Computed values

WC run on YTiPt6 (space group P4/mmm) (remark: doubtful: it includes the strain energy of another functional's geometry) finished: formation energy = -0.97 eV/atom
LDA run on MnCo7 (space group P-6m2) (remark: doubtful) finished: formation energy = 0.01 eV/atom